Task: estimate the DFT (r2SCAN) result for a Ga atom (bonded to 4 O; 3.41 Å from the defect) at an O vacancy holding one H (charge +1; as H on metal; the missing O was bonded to 2 Ga and 2 Zn; nearest metals Zn at 1.6 Å, Zn at 2.2 Å, Ga at 2.3 Å, Ga at 2.6 Å and Ga at 3.5 Å) in InGaZnO4 quenched into the amorphous state at 3 K ps⁻¹ (remark: not checked against measurements; a learned potential made the glass; without the cell's charged background, about 0.2 eV higher per unit of positive charge; with the core hole its sign may differ).
Answer: initial-state Ga 1s binding-energy shift (relative to its element's mean in the defect-free film) 0.27 eV and initial-state Ga 1s binding-energy shift (relative to the same atom without the defect) 0.00 eV